hafnium(III) nitride (HfN) in Fm3̄m, unsupported Ø 0.44 nm nanowire with [100] axial orientation, made, periodic Hf₃N₃ cell of 6 atoms, current parallel to the wire, at 300 K | RPBE on rescaled r2SCAN geometries (remark: not checked against measurements; run without spin, though it may be magnetic) | ballistic conductance Gb with EF shifted by -0.2 eV 1.00 G₀ | ballistic conductance Gb with EF shifted by -0.1 eV 1.01 G₀ | ballistic conductance Gb with EF shifted by +0.1 eV 1.97 G₀ | ballistic conductance Gb with EF shifted by +0.2 eV 1.99 G₀